First-principles data

Task: estimate the LDA result for polar orthorhombic (Pca21) HfO2 with In on 6.25% of the cation sites and Nb on 6.25% of the cation sites (stress-free, one quasi-random Hf28In2Nb2O64 cell).
Answer: mean static k value at fixed strain 21.9, low-frequency dielectric constant along [100], the long axis, at constant strain 19.7, ε_22^S (static) 24.3 and static dielectric constant parallel to the polarization axis c at constant strain 21.8

Task: estimate the PBEsol result for ZrO2 in the tetragonal P42/nmc structure with Mn replacing 6.25% of the cations, charge-balanced by vacancies on 3.12% of the O sites (stress-free, one quasi-random Zr30Mn2O62 cell) (remark: the same calculation in r2SCAN+rVV10 missed its lab check).
Answer: mean static k value at fixed strain 44.8, ε_min^S (static, smallest principal value) 22.3, middle eigenvalue of the static dielectric tensor at fixed strain 53.0 and maximum principal static dielectric constant, strain-clamped 59.1